First-principles data

Formula & Case & Method & Remark & Enthalpy at 298 K with respect to the infinitely separated reactants [kJ/mol] \\
\hline
intermediate of the gas-phase oxidative addition Rh(EtCp) + SiH2Cl2 → RhH(SiHCl2)(EtCp) & triplet, both the breaking and the forming bonds present & PW6B95-D3(BJ)//ωB97X-D3(BJ) & not checked against measurements & -131.4 \\